Formula  Case  Theory  Remark  Result
aqueous cleavage of the In-O bond of In(OH)2(H2O)-OSi(OH)3 (a cluster model of a silicate of In) by acid hydrolysis with H3O⁺  microsolvated by 3 additional H2O, c(etchant) = 1 mol/L, bond hydrolysis  ωB97M-V/SMD//B3LYP-D4  this method missed its lab check; the change with temperature is unreliable; the metal has fewer neighbors than in many solids, so may react far more easily than its film; the metal may hold too few waters; ωB97M-V's barriers on metals are below measured ones; forms with a further bridge, which can be much lower, were left out  Gibbs energy barrier at 80 °C (largest rise from the reactants or any minimum reached first) 43.3 kJ/mol; log10 of the Eyring rate per bond in s⁻¹ (80 °C, 1 mol/L of etchant) 6.5; Gibbs energy barrier at 160 °C (largest rise from the reactants or any minimum reached first) 45.2 kJ/mol; log10 of the Eyring rate per bond in s⁻¹ (160 °C, 1 mol/L of etchant) 7.5
aqueous oxidation of the Si-Si bond of Si(AsH2)(SiH3)(OH)-SiH3 (a cluster model of silicon with arsenic) by H2O2  explicit solvation by 3 extra waters, 1 molar etchant, oxidation in more than one elementary step  ωB97M-V/SMD//B3LYP-D4  this method missed its lab check; the change with temperature is unreliable  Gibbs energy barrier at 80 °C (largest rise from the reactants or any minimum reached first) 120.1 kJ/mol; log10 of the Eyring rate per bond in s⁻¹ (80 °C, 1 mol/L of etchant) -4.9
aluminum silicate model compound Si(OH)₃-OAl(OH)₂(H₂O) undergoing Si–O cleavage by HF₂⁻ in aqueous medium  associative attack at 1 molar etchant, with 3 more water molecules included explicitly  ωB97M-V/SMD//B3LYP-D4  this method missed its lab check; the change with temperature is unreliable; the metal has fewer neighbors than in many solids, so may react far more easily than its film; the metal may hold too few waters; forms with a further bridge, which can be much lower, were left out  Gibbs energy barrier at 80 °C (largest rise from the reactants or any minimum reached first) 53.6 kJ/mol; log10 of the Eyring rate per bond in s⁻¹ (80 °C, 1 mol/L of etchant) 4.9
the aqueous oxidation of the Si-Si bond of SiH3-SiH3 (a cluster model of silicon) by H2O2 with NH3  3 further explicit waters, etchant at 1 mol/L, its parts already together, multistep oxidation  ωB97M-V/SMD//B3LYP-D4  this method missed its lab check; the change with temperature is unreliable  Gibbs energy barrier at 80 °C (largest rise from the reactants or any minimum reached first) 95.2 kJ/mol; log10 of the Eyring rate per bond in s⁻¹ (80 °C, 1 mol/L of preassociated etchant) -1.2
HF₂⁻ pathway for Si–O cleavage of the SiO_xN_y model cluster Si(OSiH₃)₂(NH₂)-OSiH₃ in water  associative attack at 1 molar etchant, with 3 more water molecules included explicitly  ωB97M-V/SMD//B3LYP-D4  this method missed its lab check; the change with temperature is unreliable; probably overstates the barrier, as another protonated group would leave first  Gibbs energy barrier at 80 °C (largest rise from the reactants or any minimum reached first) 74.9 kJ/mol; log10 of the Eyring rate per bond in s⁻¹ (80 °C, 1 mol/L of etchant) 1.8
aqueous cleavage of the Ge-O bond of GeH(GeH3)2-OH (a cluster model of germanium) by H2O2 (keeping its O-O bond)  associative attack at 1 molar etchant, with 3 more water molecules included explicitly  ωB97M-V/SMD//B3LYP-D4  this method missed its lab check; the change with temperature is unreliable  Gibbs energy barrier at 80 °C (largest rise from the reactants or any minimum reached first) 111.4 kJ/mol; log10 of the Eyring rate per bond in s⁻¹ (80 °C, 1 mol/L of etchant) -3.6
aqueous Si-C bond breaking by two HF etchant molecules in the Si(OH)₃-CH₃ cluster model of low-k carbon-doped oxide  3 additional explicit water molecules, 1 M preassociated etchant, associative pathway  ωB97M-V/SMD//B3LYP-D4  this method missed its lab check; the change with temperature is unreliable  Gibbs energy barrier at 80 °C (largest rise from the reactants or any minimum reached first) 179.5 kJ/mol; log10 of the Eyring rate per bond in s⁻¹ (80 °C, 1 mol/L of preassociated etchant) -13.7
aqueous cleavage of the Si-O bond of Si(OSi(OH)3)(OH)2-OSi(OH)3 (a cluster model of SiO2) by HF  associative attack at 1 molar etchant, with 3 more water molecules included explicitly  ωB97M-V/SMD//B3LYP-D4  this method missed its lab check; the change with temperature is unreliable  Gibbs energy barrier at 80 °C (largest rise from the reactants or any minimum reached first) 61.7 kJ/mol; log10 of the Eyring rate per bond in s⁻¹ (80 °C, 1 mol/L of etchant) 3.7
Si cluster model Si(SiH₃)F₂-H undergoing Si-H oxidation by peroxyacetic acid in water  explicit solvation by 3 extra waters, 1 molar etchant, oxidation in more than one elementary step  ωB97M-V/SMD//B3LYP-D4  this method missed its lab check; the change with temperature is unreliable  Gibbs energy barrier at 80 °C (largest rise from the reactants or any minimum reached first) 86.5 kJ/mol; log10 of the Eyring rate per bond in s⁻¹ (80 °C, 1 mol/L of etchant) 0.1
the aqueous cleavage of the Si-Cl bond of SiCl(OH)2-Cl by F⁻  3 further explicit waters, etchant at 1 mol/L, associative path  ωB97M-V/SMD//B3LYP-D4  this method missed its lab check; the change with temperature is unreliable  Gibbs energy barrier at 80 °C (largest rise from the reactants or any minimum reached first) 40.1 kJ/mol; log10 of the Eyring rate per bond in s⁻¹ (80 °C, 1 mol/L of etchant) 6.9
Si(NH₂)₂(OH)-NHSiH₃ + H₃O⁺ acid hydrolysis reaction in water (Si–N cleavage, silicon nitride cluster model)  associative attack at 1 molar etchant, with 3 more water molecules included explicitly  ωB97M-V/SMD//B3LYP-D4  this method missed its lab check; the change with temperature is unreliable; probably overstates the barrier, as another protonated group would leave first; ωB97M-V's Si-N barriers are far below those from measured etch rates  Gibbs energy barrier at 80 °C (largest rise from the reactants or any minimum reached first) 62.3 kJ/mol; log10 of the Eyring rate per bond in s⁻¹ (80 °C, 1 mol/L of etchant) 3.7; Gibbs energy barrier at 160 °C (largest rise from the reactants or any minimum reached first) 64.9 kJ/mol; log10 of the Eyring rate per bond in s⁻¹ (160 °C, 1 mol/L of etchant) 5.1
aqueous oxidation of the Ge-H bond of GeH(GeH3)2-H (a cluster model of germanium) by H2O2 with HF  extra explicit H2O: 3, etchant: 1 M and preassociated, oxidation: single-step  ωB97M-V/SMD//B3LYP-D4  this method missed its lab check; the change with temperature is unreliable; B3LYP-D4 and ωB97M-V disagree, so the saddle may be misplaced; probably too high, as this functional overestimates saddles with a long O-O bond; ωB97M-V's barriers for Ge and SiGe are far above those from measured etch rates  Gibbs energy barrier at 80 °C (largest rise from the reactants or any minimum reached first) 155.7 kJ/mol; log10 of the Eyring rate per bond in s⁻¹ (80 °C, 1 mol/L of preassociated etchant) -10.2
the aqueous cleavage of the Si-Ge bond of Si(GeH3)(OH)2-GeH3 (a cluster model of SiGe) by OH⁻  3 further explicit waters, etchant at 1 mol/L, associative path  ωB97M-V/SMD//B3LYP-D4  this method missed its lab check; the change with temperature is unreliable; ωB97M-V's barriers for Ge and SiGe are far above those from measured etch rates  Gibbs energy barrier at 80 °C (largest rise from the reactants or any minimum reached first) 50.0 kJ/mol; log10 of the Eyring rate per bond in s⁻¹ (80 °C, 1 mol/L of etchant) 5.5
aqueous Si(OH)₃-GeH₃ + F⁻ reaction (Si–Ge cleavage, SiGe cluster model)  associative attack at 1 molar etchant, with 3 more water molecules included explicitly  ωB97M-V/SMD//B3LYP-D4  this method missed its lab check; the change with temperature is unreliable; ωB97M-V's barriers for Ge and SiGe are far above those from measured etch rates  Gibbs energy barrier at 80 °C (largest rise from the reactants or any minimum reached first) 44.7 kJ/mol; log10 of the Eyring rate per bond in s⁻¹ (80 °C, 1 mol/L of etchant) 6.3
the aqueous cleavage of the Ti-N bond of Ti(OH)3-NHTi(OH)3 (a cluster model of the oxidised surface of a nitride of Ti) by HF2⁻ with NH4⁺  3 further explicit waters, etchant at 1 mol/L, its parts already together, a path on which the metal first binds the new group  ωB97M-V/SMD//B3LYP-D4  this method missed its lab check; the change with temperature is unreliable; the metal has fewer neighbors than in many solids, so may react far more easily than its film; the metal may hold too few waters; ωB97M-V's barriers on metals are below measured ones; forms with a further bridge, which can be much lower, were left out  Gibbs energy barrier at 80 °C (largest rise from the reactants or any minimum reached first) 28.0 kJ/mol; log10 of the Eyring rate per bond in s⁻¹ (80 °C, 1 mol/L of preassociated etchant) 8.7
the aqueous cleavage of the Si-O bond of Si(OH)3-OZr(OH)3 (a cluster model of a silicate of Zr) by F⁻  3 further explicit waters, etchant at 1 mol/L, associative path  ωB97M-V/SMD//B3LYP-D4  this method missed its lab check; the change with temperature is unreliable; the metal has fewer neighbors than in many solids, so may react far more easily than its film; the metal may hold too few waters; forms with a further bridge, which can be much lower, were left out  Gibbs energy barrier at 80 °C (largest rise from the reactants or any minimum reached first) 69.4 kJ/mol; log10 of the Eyring rate per bond in s⁻¹ (80 °C, 1 mol/L of etchant) 2.6
aqueous oxidation of the Si-H bond of Si(OSiH3)3-H (a cluster model of silicon's native oxide) by peracetic acid  explicit solvation by 3 extra waters, 1 molar etchant, oxidation in more than one elementary step  ωB97M-V/SMD//B3LYP-D4  this method missed its lab check; the change with temperature is unreliable  Gibbs energy barrier at 80 °C (largest rise from the reactants or any minimum reached first) 123.9 kJ/mol; log10 of the Eyring rate per bond in s⁻¹ (80 °C, 1 mol/L of etchant) -5.5
the aqueous cleavage of the Al-O bond of Al(OH)2(H2O)-OSi(OH)3 (a cluster model of a silicate of Al) by F⁻  3 further explicit waters, etchant at 1 mol/L, a path on which the metal first binds the new group  ωB97M-V/SMD//B3LYP-D4  this method missed its lab check; the change with temperature is unreliable; the metal has fewer neighbors than in many solids, so may react far more easily than its film; the metal may hold too few waters; ωB97M-V's barriers on metals are below measured ones; forms with a further bridge, which can be much lower, were left out  Gibbs energy barrier at 80 °C (largest rise from the reactants or any minimum reached first) 69.7 kJ/mol; log10 of the Eyring rate per bond in s⁻¹ (80 °C, 1 mol/L of etchant) 2.6
breaking of the B-O bond of [B(OH)₃-OH]⁻ with HF as the aqueous etchant  extra explicit H2O: 3, etchant: 1 mol/L, mechanism: dissociative  ωB97M-V/SMD//B3LYP-D4  this method missed its lab check; the change with temperature is unreliable  Gibbs energy barrier at 80 °C (largest rise from the reactants or any minimum reached first) 24.9 kJ/mol; log10 of the Eyring rate per bond in s⁻¹ (80 °C, 1 mol/L of etchant) 9.2
the aqueous cleavage of the Si-Ge bond of SiH2(OH)-Ge(GeH3)3 (a cluster model of SiGe) by HF2⁻  3 further explicit waters, etchant at 1 mol/L, associative path  ωB97M-V/SMD//B3LYP-D4  this method missed its lab check; the change with temperature is unreliable; ωB97M-V's barriers for Ge and SiGe are far above those from measured etch rates  Gibbs energy barrier at 80 °C (largest rise from the reactants or any minimum reached first) 62.4 kJ/mol; log10 of the Eyring rate per bond in s⁻¹ (80 °C, 1 mol/L of etchant) 3.6
aqueous cleavage of the Zn-O bond of Zn(OH)(H2O)2-OZn(OH)(H2O)2 (a cluster model of an oxide of In, Ga, Zn or Sn, such as IGZO or ITO) by acid hydrolysis with H3O⁺  microsolvated by 3 additional H2O, c(etchant) = 1 mol/L, bond hydrolysis  ωB97M-V/SMD//B3LYP-D4  this method missed its lab check; the change with temperature is unreliable; a structure keeps a stray imaginary mode; the metal has fewer neighbors than in many solids, so may react far more easily than its film; the metal may hold too few waters; ωB97M-V's barriers on metals are below measured ones; forms with a further bridge, which can be much lower, were left out  Gibbs energy barrier at 80 °C (largest rise from the reactants or any minimum reached first) 29.1 kJ/mol; log10 of the Eyring rate per bond in s⁻¹ (80 °C, 1 mol/L of etchant) 8.6; Gibbs energy barrier at 160 °C (largest rise from the reactants or any minimum reached first) 30.1 kJ/mol; log10 of the Eyring rate per bond in s⁻¹ (160 °C, 1 mol/L of etchant) 9.3
the aqueous oxidation of the Si-Si bond of Si(GeH3)(SiH3)(OH)-SiH3 (a cluster model of SiGe) by H2O2  3 further explicit waters, etchant at 1 mol/L, multistep oxidation  ωB97M-V/SMD//B3LYP-D4  this method missed its lab check; the change with temperature is unreliable  Gibbs energy barrier at 80 °C (largest rise from the reactants or any minimum reached first) 117.6 kJ/mol; log10 of the Eyring rate per bond in s⁻¹ (80 °C, 1 mol/L of etchant) -4.5
aqueous cleavage of the Si-F bond of Si(OSiH3)(OH)2-F (a cluster model of fluorinated SiO2) by acid hydrolysis with H3O⁺  associative attack at 1 molar etchant, with 3 more water molecules included explicitly  ωB97M-V/SMD//B3LYP-D4  this method missed its lab check; the change with temperature is unreliable; probably too high, as the hydronium must stay beside the bond  Gibbs energy barrier at 80 °C (largest rise from the reactants or any minimum reached first) 113.2 kJ/mol; log10 of the Eyring rate per bond in s⁻¹ (80 °C, 1 mol/L of etchant) -3.9; Gibbs energy barrier at 160 °C (largest rise from the reactants or any minimum reached first) 130.3 kJ/mol; log10 of the Eyring rate per bond in s⁻¹ (160 °C, 1 mol/L of etchant) -2.8
reaction of HF with Si(OSiH₃)F₂–OSiH₃ (model compound for SiO₂) that cleaves the Si–O linkage in aqueous solution  no further explicit waters, etchant at 1 mol/L, associative path  ωB97M-V/SMD//B3LYP-D4  this method missed its lab check; the change with temperature is unreliable  Gibbs energy barrier at 80 °C (largest rise from the reactants or any minimum reached first) 114.9 kJ/mol; log10 of the Eyring rate per bond in s⁻¹ (80 °C, 1 mol/L of etchant) -4.1